{"compound": "Ge(111), with one H on each top Ge atom", "system": "etch step (*Ge)GeH2F + HCl(g) → *GeH + GeH2ClF(g) (HCl breaking the last Ge-Ge back bond), 1.25 nm² cell", "method": "HSE06-D3(BJ)//r2SCAN+rVV10", "remark": "its k-points omit Γ, so the gap may be too wide", "computed initial thin-slab band gap including surface states [eV]": 1.82, "E_HOMO − E_vac of the slab before reaction [eV]": -5.00, "vacuum-aligned LUMO level of the starting slab [eV]": -3.18, "computed energy gap Eg of the thin slab with its surface states at the transition state [eV]": 1.82, "computed Eg (thin slab with surface states, after the step, any gaseous product desorbed) [eV]": 1.82, "highest occupied eigenvalue of the reacted slab, referenced to the vacuum level, with no gas-phase products present [eV]": -4.87}
{"compound": "hydroxylated monoclinic ZrO2(-111) surface bearing 4.5 bridging OH per nm²", "system": "reaction O-H* + Ti(OiPr)4 → O-Ti(OiPr)3* + iPrOH (first ligand exchange), 1.33 nm² cell", "method": "HSE06-D3(BJ)//r2SCAN+rVV10", "computed band gap of the thin slab before the reaction step (surface states included) [eV]": 5.54, "E_HOMO − E_vac of the slab before the reaction step [eV]": -7.23, "E_LUMO − E_vac of the slab before reaction [eV]": -1.69, "computed band gap Eg of the thin slab with surface states at the transition-state geometry [eV]": 4.68, "computed post-reaction bandgap of the thin slab with surface states included and any volatile product desorbed [eV]": 5.39, "position of the slab's highest filled level on the vacuum scale following the reaction and release of any volatile product [eV]": -6.80}
{"compound": "hydroxylated α-Al2O3(0001) (15.3 bridging OH nm⁻²)", "system": "reaction O-H* + O-Y(OH)2* → (O)2Y(OH)* + H2O (condensation; following O-H* + YCp3 → O-Y(C5H5)2* + CpH and then O-Y(C5H5)2* + H2O → O-Y(C5H5)(OH)* + CpH and then O-Y(C5H5)(OH)* + H2O → O-Y(OH)2* + CpH; the grafted Y is bonded to one O and two OH of the surface), 1.37 nm² cell", "method": "HSE06-D3(BJ)//r2SCAN+rVV10", "computed band gap of the thin slab before the reaction step (surface states included) [eV]": 5.43, "E_HOMO − E_vac of the slab before the reaction step [eV]": -6.37, "E_LUMO − E_vac of the slab before reaction [eV]": -0.95, "computed band gap Eg of the thin slab with surface states at the transition-state geometry [eV]": 5.49, "computed post-reaction bandgap of the thin slab with surface states included and any volatile product desorbed [eV]": 5.44, "position of the slab's highest filled level on the vacuum scale following the reaction and release of any volatile product [eV]": -6.47}
{"compound": "α-cristobalite SiO2(101) with 4.9 single silanols per nm²", "system": "reaction O-SiH2(NHtBu)* + OH → O-SiH(NHtBu)* + H2O (hydrogen abstraction by a radical; following O-H* + SiH2(NHtBu)2 → O-SiH2(NHtBu)* + tBuNH2; the grafted Si is bonded to one O of the surface), 1.63 nm² cell", "method": "HSE06-D3(BJ)//r2SCAN+rVV10", "computed band gap of the thin slab before the reaction step (surface states included) [eV]": 6.12, "E_HOMO − E_vac of the slab before the reaction step [eV]": -7.12, "E_LUMO − E_vac of the slab before reaction [eV]": -1.00, "computed post-reaction bandgap of the thin slab with surface states included and any volatile product desorbed [eV]": 2.91, "position of the slab's highest filled level on the vacuum scale following the reaction and release of any volatile product [eV]": -5.35, "E_LUMO of the reacted slab vs. vacuum (any gas-phase product removed) [eV]": -2.43}
{"compound": "clean wurtzite ZnO(10-10) surface", "system": "etch step F2(g) → 2 F (each on 2 Zn) (F2 breaking its F-F bond), 1.34 nm² cell", "method": "HSE06-D3(BJ)//r2SCAN+rVV10", "computed initial thin-slab band gap including surface states [eV]": 2.51, "E_HOMO − E_vac of the slab before reaction [eV]": -6.72, "vacuum-aligned LUMO level of the starting slab [eV]": -4.21}
{"compound": "In0.5Ga0.5As(110) (clean surface)", "system": "etch step *Ga + *AsH2 + HBr(g) → *Ga-Br + AsH3(g) (HBr turning AsH2 into AsH3, with its Br going to Ga; once the site has reacted with 2 HBr), 1.46 nm² cell", "method": "HSE06-D3(BJ)//r2SCAN+rVV10", "remark": "its k-points omit Γ, so the gap may be too wide; the alloy is an ordered stand-in", "computed initial thin-slab band gap including surface states [eV]": 1.97, "E_HOMO − E_vac of the slab before reaction [eV]": -6.02, "vacuum-aligned LUMO level of the starting slab [eV]": -4.05, "computed energy gap Eg of the thin slab with its surface states at the transition state [eV]": 1.91, "computed Eg (thin slab with surface states, after the step, any gaseous product desorbed) [eV]": 1.94, "highest occupied eigenvalue of the reacted slab, referenced to the vacuum level, with no gas-phase products present [eV]": -6.26}
{"compound": "AlN(10-10) with each topmost Al capped by one NH2 and each topmost N by one H", "system": "etch step *Al + *NH + HCl(g) + H2O(g) → *Al-Cl + *NH-H + H2O(g) (HCl splitting its H-Cl bond over Al and NH, with H2O as the proton's relay), 0.93 nm² cell", "method": "HSE06-D3(BJ)//r2SCAN+rVV10", "computed initial thin-slab band gap including surface states [eV]": 4.91, "E_HOMO − E_vac of the slab before reaction [eV]": -5.93, "vacuum-aligned LUMO level of the starting slab [eV]": -1.01, "computed Eg (thin slab with surface states, after the step, any gaseous product desorbed) [eV]": 4.63, "highest occupied eigenvalue of the reacted slab, referenced to the vacuum level, with no gas-phase products present [eV]": -6.24, "slab LUMO energy vs. vacuum after reaction, with any gas-phase product removed [eV]": -1.61}
{"compound": "dimerized silicon (100)-(2×1) with one Si–H bond per dimer atom", "system": "reaction Si-H* + Ga(NMe2)3 → Si-Ga(NMe2)2* + HNMe2 (ligand exchange on a hydrogen-ended surface), 1.18 nm² cell", "method": "r2SCAN+rVV10", "remark": "its k-points omit Γ, so the gap may be too wide", "computed band gap of the thin slab before the reaction step (surface states included) [eV]": 1.69, "computed band gap Eg of the thin slab with surface states at the transition-state geometry [eV]": 1.62, "computed post-reaction bandgap of the thin slab with surface states included and any volatile product desorbed [eV]": 1.45}